{"compound": "bare (-111) surface of monoclinic HfO2", "system": "surface Hf atom (bonded to 6 O, and to N of the adsorbate; 0.8 Å below the adsorbate-free surface's top heavy atom; one of 2 alike) beside intact adsorbed Ta(NMe2)5, coverage 0.76 per nm²", "method": "PBEsol ΔSCF on r2SCAN+rVV10 geometries", "remark": "its lab check passed, but had no case like this; partly dissociated, with a bond stretched by over 18%; its calibration, in a metal, may not carry over; less sure for a transition metal in a compound", "Hf 4f7/2 BE (vs. E_vac of the adsorbate-free surface, one-point calibration to experiment) [eV]": 21.12}